{"compound": "MnS", "space_group": "R-3m", "method": "PBEsol+U", "highest spin moment of any atom [μB]": 4.485, "measured": "MnS (α, Fm-3m): ordered moment = 5 μB (for Mn, 4.2 K)"}
{"compound": "tetragonal Ta3W3N4", "space_group": "No. 99", "system": "N-site O (site 4 of 4), 25% O substitution", "method": "PBEsol", "DOS near EF (about ±0.4 eV) [states/eV per atom]": 0.323}
{"compound": "Cd5STe4", "space_group": "R3m", "system": "(11-20) surface, 9.0 Å film", "method": "PBEsol", "electron affinity (EA) [eV]": 4.01}
{"compound": "MgZnO2", "space_group": "P3m1", "system": "La substituting for Mg, 1 in 9", "method": "SCAN", "calculated max. energy gap near EF [eV]": 2.091, "calculated E_gap (HOMO-LUMO) [eV]": 0.000, "measured": "Mg0.5Zn0.5O (alloy): band gap = 4.5 eV (film, metastable solid solution)"}